Calculated properties

G0W0 from r2SCAN (with r2SCAN's spin-orbit coupling added) gives ZrSnO4 [Cmmm, No. 65] a calculated G0W0+SOC direct band gap of 4.41 eV and a calculated minimum direct gap minus fundamental gap from G0W0 with spin-orbit coupling of 0.00 eV.
G0W0 from r2SCAN (with r2SCAN's spin-orbit coupling added) predicts that AgHg2InS4 [I-42m, No. 121] has a calculated G0W0+SOC direct band gap of 0.65 eV and a calculated minimum direct gap minus fundamental gap from G0W0 with spin-orbit coupling of 0.00 eV.
G0W0 from r2SCAN (with r2SCAN's spin-orbit coupling added) gives Sb2AsSe2 [C2/m] a calculated G0W0+SOC direct band gap of 0.51 eV and a calculated minimum direct gap minus fundamental gap from G0W0 with spin-orbit coupling of 0.15 eV.
G0W0 from r2SCAN (with r2SCAN's spin-orbit coupling added) gives BiMoO4 [P-1, No. 2] a calculated G0W0+SOC direct band gap of 2.44 eV and a calculated minimum direct gap minus fundamental gap from G0W0 with spin-orbit coupling of 0.11 eV.
G0W0 from r2SCAN (with r2SCAN's spin-orbit coupling added) predicts that MgCd4Te5 [I-4m2] has a calculated G0W0+SOC direct band gap of 1.87 eV and a calculated minimum direct gap minus fundamental gap from G0W0 with spin-orbit coupling of 0.00 eV.
G0W0 from r2SCAN (with r2SCAN's spin-orbit coupling added) gives Ag2HgSnSeS3 [P1, No. 1] a calculated G0W0+SOC direct band gap of 1.06 eV and a calculated minimum direct gap minus fundamental gap from G0W0 with spin-orbit coupling of 0.00 eV.
G0W0 from r2SCAN (with r2SCAN's spin-orbit coupling added) gives Ag2Al2TeSe3 [C2] a calculated G0W0+SOC direct band gap of 2.43 eV and a calculated minimum direct gap minus fundamental gap from G0W0 with spin-orbit coupling of 0.00 eV.
G0W0 from r2SCAN (with r2SCAN's spin-orbit coupling added) gives Sn2(BF4)F3 [Pnma, No. 62] a calculated G0W0+SOC direct band gap of 7.32 eV and a calculated minimum direct gap minus fundamental gap from G0W0 with spin-orbit coupling of 0.00 eV.
G0W0 from r2SCAN (with r2SCAN's spin-orbit coupling added) gives Al2SeS2 [Cc, No. 9] a calculated G0W0+SOC direct band gap of 3.93 eV and a calculated minimum direct gap minus fundamental gap from G0W0 with spin-orbit coupling of 0.03 eV.